DFT results

β-Si₃N₄(0001) (6.0 OH/nm², 6.0 NH/nm²), N atom (in C12H33HfN4; bonded to 2 C and Hf; one of 3 alike) of reacted Hf(NEtMe)4 (turned into C12H33HfN4 (with H from the slab, on O)), at a coverage of 0.67/nm² | r2SCAN on r2SCAN+rVV10 geometries (remark: the surface is metastable, as it has a lower form; other products may be lower) | ground-state q_Bader(N): -1.28 e | Q_Bader of N (final state, incl. core-hole charge): -1.20 e | Bader electrons gained by the adsorbate upon core-hole creation (overestimates the charge transfer): 0.10 | highest minus lowest initial-state N 1s core-level shift (CLS) among like atoms: 0.60 eV